First-principles data

Formula; Symmetry; System; Method; Remark; Average electron effective mass [mₑ]; lab value
MgZn₃O₄; #25; (001) in-plane biaxial strain of +0.75%; PBE; -; 0.20; -
Al₂AsPO₈; #16; -2.4% (100) biaxial strain, out-of-plane dimension fixed; PBE+D3(BJ); -; 0.65; -
LaScAl₂O₆; #121; -; PBEsol; -; 1.28; -
WMoSe4; -; sheet, +1% biaxial strain in its plane; PBE; -; 0.40; -
SiO₂; #33; +3.6% uniaxial deformation along [001], cell otherwise fixed; PBEsol; -; 0.54; SiO2 (amorphous): electron mass 0.5 m_e (film, tunnelling effective mass, thermally grown thin oxide, Fowler-Nordheim tunnelling)
B12PbSn; P4/mmm; at 12 GPa; PW91; doubtful; 0.26; -
Hf₃Si₃N₈; #159; using the Ge₃Si₃N₈ cell parameters; r2SCAN; -; 1.13; -
Suzuki phase Li₆MgF₈; -; -; PBEsol+D3; -; 0.72; -